r2SCAN predicts that the (110) surface plane of CoRh in #123 (slab thickness = 9.2 Å) has a work function of 4.74 eV.
r2SCAN gives neutral V_In in Ga3InAsSb3 in #8 (32 atoms per supercell) a density of states within about 0.4 eV of the Fermi level of 0.358 states/eV per atom.
r2SCAN predicts that Ag_Au (3-fold site) in Al2Au4Sr3 in #12 (1/12 substitution) has a substitution energy of 1.09 eV.
PBEsol gives Mg2ZnCdTeSe3 in Cm an electron effective mass of 0.11 m_e.
PET-OMat-S (machine-learned potential) predicts that neutral Cr_Mn in GaFeMnCr in #216 (32-atom supercell, referenced to the pure elements) has a formation energy of 0.43 eV.
r2SCAN predicts that a thin film exposing the (100) face of CuAg2Mg (approximately 10 Å in thickness, {110}-oriented in the parent tetragonal frame, gold in place of the outermost silver) has a density of states within about 0.2 eV of the Fermi level of 0.324 states/eV per atom.
HSE06 gives Al_Hg in HgAg2GeS2Se2 in #5 (1/4 substitution) (remark: doubtful) a net spin moment of the cell of 0.500 μB and a largest spin moment on one atom of 0.056 μB.
HSE06 gives Pb_As (site 3 of 3) in Ni3NbCa2As4 in #21 (1/12 substitution) a substitution energy of 2.08 eV.
LDA predicts that Ti4Co3NiSi4 in Pm (remark: doubtful: it includes the strain energy of another functional's geometry) has an energy of mixing from TiCoSi and TiNiSi in the Pnma structure of 4.915 meV/atom.
mBEEF gives Mn_Cr in IrCrTi2 in #123 (Mn doping level: 12.5%) a density of states within about 0.4 eV of the Fermi level of 0.578 states/eV per atom, a spin polarisation near the Fermi level of -64.83 % and a largest spin moment on one atom of 1.640 μB.
LDA gives SnBa4Ge3O12 in #1 (remark: doubtful: it includes the strain energy of another functional's geometry) a formation energy of -2.60 eV/atom.
PBEsol predicts that Fe10CoPd in C2/m has a spin polarisation near the Fermi level of -7.22 %, a shear modulus (Hill average) of 89.79 GPa, a Young's modulus (Hill average) of 232.5 GPa, a highest zone-centre vibration of the computed cell of 331.4 cm⁻¹, a largest spin moment on one atom of 2.714 μB and an energy of mixing from Fe5Co and Fe5Pd in the Cmmm structure of 12.58 meV/atom.
HSE06 gives vanadium substituting for Ge in orthorhombic magnesium germanium nitride (1/8 substitution) a substitution energy of -1.50 eV.
BEEF-vdW gives the (100) surface of TaNb2As in I-4 (10.3 Å film) a density of states within about 0.2 eV of the Fermi level of 0.811 states/eV per atom.
PBEsol predicts that Al3InP3As in #8 has a volume of 22.2 Å³/atom.
r2SCANh gives As_S (next to 1 Th) in ThBaCs2S4 in #10 (As doping level: 6.25%) a calculated gap between filled and empty levels of 1.296 eV, a net spin moment of the cell of 1 μB and a largest spin moment on one atom of 0.603 μB.
r2SCAN predicts that neutral V_Sr (next to 8 Ag and 4 Si) in AgSrSi in #119 (30 atoms per supercell) has a mean outward shift of the defect site's first shell of neighbours of 0.051 Å and a largest shift of a host atom of 0.134 Å.
MACE-MPA-0 (machine-learned potential) predicts that Bi_Te in Zn3HgSe3Te in #156 (1/4 substitution) has a substitution energy of 0.93 eV.
LDA gives Ca5H5BrCl9 in #1 (short dopant–dopant distance) (remark: doubtful: it includes the strain energy of another functional's geometry) an interaction energy of the pair (negative for attraction) of 0.012 eV.
optB88-vdW predicts that neutral Pt_i in Pd3PtSe8 in #12 (36 atoms per supercell) has a density of states within about 0.4 eV of the Fermi level of 0.375 states/eV per atom.
HSE06 predicts that Se_O in infinite-layer barium cuprate (1/16 substitution) has a density of states within about 0.4 eV of the Fermi level of 0.184 states/eV per atom.
r2SCAN+SOC predicts that the (010) surface plane of PdRhHf4 in #65 (slab thickness = 10.5 Å) has a work function of 4.24 eV.
HSE03 predicts that the (11-20) surface plane of Y3N2 in #166 (slab thickness = 5.2 Å) has a calculated band gap of 0.00 eV.
PBEsol gives Ti5VSn2O2 in Amm2 a formation energy of -1.24 eV/atom.